ordered Hf0.5Ti0.5O2 (space group R-3m, #166); DFT (PBEsol); a-axis lattice constant 3.491 Å; length of lattice vector c 16.79 Å; crystal density 8.161 g/cc; mean nearest-neighbour distance 2.088 Å; vs expt.: Hf0.5Ti0.5O2 (Pbcn): density 7.21 g/cm³
PtCuAl (space group I4mm, #107); DFT (PBEsol); a-axis lattice constant 3.105 Å; length of lattice vector c 8.353 Å; crystal density 11.78 g/cc; mean nearest-neighbour distance 2.568 Å; min. Pt–1NN distance 2.581 Å; longest center-to-vertex distance in the Pt coordination polyhedron 3.105 Å
Sb4As3I3 (space group Cm, #8), +3% uniaxial strain parallel to [001]; PBE+D3(BJ); a-axis lattice constant 20.78 Å; cell length b 4.051 Å; length of lattice vector c 7.264 Å; crystal density 5.969 g/cc; mean nearest-neighbour distance 2.862 Å; min. I–1NN distance 3.052 Å
LaVB2 (space group Pnma, #62); DFT (PBE); a-axis lattice constant 5.689 Å; cell length b 4.214 Å; length of lattice vector c 10.47 Å